Calculated properties

zinc-blende indium(III) phosphide [F-43m], sulfur–nitrogen defect pair (SP–NP), defect charge of +1 by r2SCAN (remark: such values missed their lab check, which had only other elements; one k-point can split like atoms by about 0.3 eV) => P 2p binding-energy shift from the defect-free crystal in the initial-state approximation (average of 3 atoms 5.4 Å from the defect center) 0.17 eV